Computed values

PBEsol on HSE06 geometries predicts that substitutional Rh on the Mg site in magnesium monoxide (charge 0, spin 1/2, about D4h symmetry, nucleus: Mg with 6 O at 1.98 to 2.12 Å, 4.26 Å from the atom with the most spin, mean of 2 alike) (remark: the isotropic part lacks core polarization) has a ²⁵Mg isotropic hyperfine coupling constant of -6.67 MHz and an anisotropic ²⁵Mg hyperfine coupling constant b (A∥ = a + 2b) of -0.49 MHz.